{"formula": "SnGe8Si3", "sg": "#1", "case": "Ga substituting for Ge (Ga_Ge) (site 6 of 8), 1-in-16 replacement", "xc": "DFT-LDA", "remark": "doubtful: it includes the strain energy of another functional's geometry", "substitutional energy [eV]": 0.25}
{"formula": "PdSnSe4", "sg": "#12", "case": "neutral vacancy on the Sn sublattice (V_Sn), 36 atoms/cell", "xc": "r2SCAN+D3(BJ)", "average nearest-neighbor outward relaxation at the defect site [angstrom]": -0.319, "largest host-atom relaxation distance [angstrom]": 0.715}
{"formula": "TaWN", "sg": "P4/nmm", "xc": "WC", "density of states N(E) averaged over approximately E_F ± 0.4 eV [states/eV per atom]": 0.233}
{"formula": "HfTaSi2C4", "sg": "#156", "case": "N substituting for C (N_C) (next to 3 Hf and 1 Ta), with 25% nitrogen", "xc": "LDA (VWN)", "density of states N(E) averaged over approximately E_F ± 0.4 eV [states/eV per atom]": 0.262}